AM05 run on tetragonal TiNbCo₄Al₂ (P4/mmm, no. 123) (remark: doubtful: it includes the strain energy of another functional's geometry) finished: energy of mixing from TiCo2Al and NbCo2Al in the Fm-3m structure = 3.770 meV/atom